Simulation summary

Calculations on BeZn2S2Se [#156] with GGA-PBE yield a calculated Eg (direct) of 1.851 eV. Calculations on Co5Ni [#10] ((001) biaxial strain, ε∥ = +1.5%, ε⊥ = 0) with GGA-PBEsol yield an average distance from each atom to its closest neighbor of 2.449 Å, a shortest Co nearest-neighbour distance of 2.443 Å and a distance from cobalt to the furthest atom in its first coordination sphere of 2.494 Å. Calculations on MgGaAlO4 [#74] (under uniaxial strain of -2.4% in the [100] direction) with GGA-PBEsol yield a volume of 9.9 Å3/atom. Calculations on YAlO3 [#155] (under uniaxial strain of -1% in the [0001] direction) with DFT-LDA yield an effective mass of electrons of 0.49 mₑ.